Computed values

1. PbSiGe2 (space group No. 160), neutral hydrogen interstitial (H_i), 28-site supercell, all Δμ = 0 relative to the elemental phases: r2SCAN (remark: doubtful: it includes the strain energy of another functional's geometry) E_f 0.8 eV
2. ordered In2S2.5Se0.5 (space group No. 5), neutral sulfur antisite on the selenium site (SSe), 40-site supercell, all Δμ = 0 relative to the elemental phases: r2SCAN+D3(BJ)-ATM E_f -0.3 eV
3. ordered WSe1.25Te0.75 (space group No. 6), neutral tungsten antisite on the tellurium site (WTe) (site 2 of 3), 24-site supercell, all Δμ = 0 relative to the elemental phases: rev-vdW-DF2 E_f 4.9 eV
4. AgAl6 (space group No. 12), neutral silver vacancy (VAg), 28-atom supercell, Al-rich conditions: r2SCAN (remark: doubtful: it includes the strain energy of another functional's geometry) E_f 0.9 eV
5. ordered Ti3In0.5Al0.5C (space group No. 123), neutral titanium vacancy (VTi) (site 3 of 3), 30-site supercell, all Δμ = 0 relative to the elemental phases: r2SCAN (remark: doubtful: it includes the strain energy of another functional's geometry) E_f 3.0 eV
6. WMoSSe3 (space group P3m1), neutral S vacancy (next to 3 Mo), 36-atom cell, from the pure elements: MACE-MPA-0 (machine-learned potential) (remark: doubtful: it includes the strain energy of another functional's geometry) E_f 2.6 eV
7. Cd6SSe5 (space group No. 146), neutral cadmium vacancy (VCd) (site 4 of 4), 24-site supercell, all Δμ = 0 relative to the elemental phases: PBEsol E_f 3.5 eV
8. PbSnSe2 (space group No. 1), neutral tin vacancy (VSn) (site 1 of 3), 24-site supercell, all Δμ = 0 relative to the elemental phases: PBEsol E_f 1.3 eV
9. TiSnS3Se (space group No. 156), neutral sulfur antisite on the tin site (SSn), 24-site supercell, all Δμ = 0 relative to the elemental phases: PET-OMat-S (machine-learned potential) (remark: doubtful: it includes the strain energy of another functional's geometry) E_f 2.6 eV
10. gamma-TiCu, neutral copper vacancy (VCu), 32-atom supercell, Ti-rich conditions: MACE-MPA-0 (machine-learned potential) E_f 1.0 eV
11. HfTaCN (space group No. 160), neutral carbon antisite on the nitrogen site (CN), 28-site supercell, all Δμ = 0 relative to the elemental phases: rSCAN (remark: doubtful: it includes the strain energy of another functional's geometry) E_f 1.1 eV
12. CsSr2AsCl2 (space group No. 187), neutral arsenic vacancy (VAs), 24-site supercell, all Δμ = 0 relative to the elemental phases: PW91 (remark: doubtful: it includes the strain energy of another functional's geometry) E_f 3.3 eV